| formula | space group | functional | remark | relative energy vs. the P-31m polymorph [meV per atom] |
|---|---|---|---|---|
| HfCl3 | #193 | rev-vdW-DF2 | - | -50.52 |
| W2C | Pbcn | PW91 | doubtful: it includes the strain energy of another functional's geometry | -14.99 |